DFT results

Formula  Symmetry  Theory  Remark  Result  experiment
titanium molybdenum arsenide Ti₂MoAs₅  #187  r2SCAN+rVV10  the magnetic order is undecided  largest atomic moment 0.19 μB; magnetisation 0.00 T; size of the spin polarisation at Fermi level 0.00 %; lead of parallel spins over the best other order -2 meV per magnetic atom  -
bismuth iron oxide BiFeO₃  #6  HSE06  -  largest atomic moment 3.78 μB; magnetisation 0.00 T; lead of parallel spins over the best other order -131 meV per magnetic atom  BiFeO3 (R3c): ordered moment = 3.8 μB (for Fe, approximate), saturation magnetisation = 0.03213 T (298 K, weak ferromagnetism of thin film, fields up to 10 kOe, VSM)